DFT results

Within HISS, the nitrogen vacancy with an added hydrogen atom near the interface of SiO₂ deposited on the polar faces of GaN (3.9 Å from the SiO₂/Ga-face GaN(0001) interface (interface 1), on the GaN side) (remark: one site in one model; the passivant doesn't stay bonded at the defect; not checked against measurements) is found to have a passivation energy ΔE_pass w.r.t. molecular H₂ at E_F − E_VBM = E_g/2 in GaN (< 0 if exothermic) of -0.02 eV. a T-phase (P42/nmc) Hf₀.₅Zr₀.₅O₂ (001) film with 6 layers of metal ions and vacuum on both sides (indexing cell: 3.6 × 3.6 × 5.2 Å, cation order: alternating Hf/Zr planes, HF coverage: 2 per 26 Å² cell on each face) was studied in HSE06 on r2SCAN+rVV10 geometries (remark: not checked against measurements; the bare film is only metastable; it may have no barrier to the lower form; sensitive to the arrangement of H; only metastable), where its change in ionization potential relative to the bare film (from the bulk VBM, averaged over both surfaces) equals -0.14 eV.